Simulation summary

Substitutional Mn in diamond cubic Si in Fd-3m (charge -2, spin 5/2, about Td symmetry, nucleus: Mn with 4 Si at 2.43 to 2.44 Å, part of the defect and with the most spin) was studied in DD-PBE0 on HSE06 geometries (remark: transition-metal guests' couplings missed their lab check; the orbital term is left out, and may be large), where its isotropic hyperfine constant a of ⁵⁵Mn equals -38.2 MHz and its ⁵⁵Mn dipolar HFC constant (A∥ − A_iso)/2 equals 0.00 MHz.